Calculations on an Nb atom at an interstitial site inside a suspended 2H-WSe₂ monolayer with r2SCAN+rVV10 (remark: the same atoms are lower as another defect; not checked against measurements) yield a formation energy of the neutral defect relative to bulk bcc Nb of 4.58 eV.